Computed values

| crystal | space group | system | method | remark | result |
|---|---|---|---|---|---|
| Sc0.733Np0.267N | Fm-3m | random alloy | r²SCAN | - | average Sc–N bond length 2.30 Å; average Np–N bond length 2.37 Å |
| Mg₀.₅Tb₀.₅S | Fm3̄m | random-alloy phase | r²SCAN | - | average Mg–S bond length 2.65 Å; average Tb–S bond length 2.76 Å |
| Sb₁.₉₁₇Cr₀.₀₈₃S₃ | Pnma | random-alloy phase | r²SCAN+rVV10 | - | average Sb–S bond length 2.67 Å; average Cr–S bond length 2.41 Å |
| Sr₃Al₂Sn₀.₅Si₁.₅ | Immm | random-alloy phase | r²SCAN | - | average Al–Sn bond length 2.70 Å; average Al–Si bond length 2.52 Å |
| Sc₀.₂₅Y₀.₇₅AlO₃ | Pnma | random-alloy phase | r²SCAN | - | average Sc–O bond length 2.32 Å; average Y–O bond length 2.39 Å |
| Mg0.875Mn0.125Te | P63mc | random alloy | r²SCAN+rVV10 | - | average Mg–Te bond length 2.79 Å; average Mn–Te bond length 2.74 Å |
| Mg0.375Zn0.625SiN2 | Pna21 | random alloy | r²SCAN | - | average Mg–N bond length 2.08 Å; average Zn–N bond length 2.05 Å |
| Co₀.₄₉₂Pt₀.₅₀₈ | Fm3̄m | random-alloy phase | r²SCAN | - | average first-neighbour Co–Co interatomic distance 2.62 Å; average Co–Pt bond length 2.67 Å; average first-neighbour Pt–Pt interatomic distance 2.73 Å |
| Cu₃Sb₀.₇₅As₀.₂₅S₄ | I4̄2m | random-alloy phase | r²SCAN | The semilocal gap was 0.08 eV narrower at other k-points than at the end members' valleys, so the gap is too wide by about that | average Sb–S bond length 2.43 Å; average As–S bond length 2.29 Å |
| Ta₀.₅W₀.₅Se₂ | P6₃/mmc | random-alloy phase | r²SCAN+rVV10 | - | average Ta–Se bond length 2.58 Å; average W–Se bond length 2.55 Å |
| Zn₀.₈₉₁Cd₀.₁₀₉S | F4̄3m | random-alloy phase | r²SCAN | - | average Zn–S bond length 2.34 Å; average Cd–S bond length 2.51 Å |
| Mo₀.₉₅Ru₀.₀₅S₂ | R3m | random-alloy phase | r²SCAN+rVV10 | - | average Mo–S bond length 2.40 Å; average Ru–S bond length 2.37 Å |
| Be₀.₇₅Zn₀.₂₅SiN₂ | Pna2₁ | random-alloy phase | r²SCAN | - | average Be–N bond length 1.80 Å; average Zn–N bond length 1.98 Å |
| Cu₂ZnSi₀.₃₇₅Ge₀.₆₂₅S₄ | Pmn2₁ | random-alloy phase | r²SCAN | - | average Si–S bond length 2.15 Å; average Ge–S bond length 2.25 Å |
| Sr₀.₇₅La₀.₂₅Al₄ | I4/mmm | random-alloy phase | r²SCAN | - | average Sr–Al bond length 3.48 Å; average La–Al bond length 3.47 Å |
| Zr₂Co₀.₂₅Ir₀.₇₅ | I4/mcm | random-alloy phase | r²SCAN | - | average Zr–Co bond length 2.75 Å; average Zr–Ir bond length 2.80 Å; average first-neighbour Co–Co interatomic distance 2.79 Å; average Co–Ir bond length 2.83 Å; average first-neighbour Ir–Ir interatomic distance 2.89 Å |
| Pt₀.₈₅₇Ti₀.₁₄₃Se₂ | P3̄m1 | random-alloy phase | r²SCAN+rVV10 | - | average Pt–Se bond length 2.51 Å; average Ti–Se bond length 2.58 Å |
| VMo₀.₇₅P₀.₂₅O₅ | P4/n | random-alloy phase | r²SCAN+U+rVV10 | - | average Mo–O bond length 1.76 Å; average P–O bond length 1.54 Å |